Simulation summary

[DFT-PBEsol] Nb (Im-3m), substitutional Ar on the Nb site at the 1/2⟨111⟩ edge dislocation, b = 1/2⟨111⟩, line direction ⟨112⟩, slip plane (110), defect spacing of 8.0 Å along the line: distance from Ar to its nearest atom (in the bulk) = 2.62 Å, Löwdin charge of Ar (in the bulk) = 0.49 e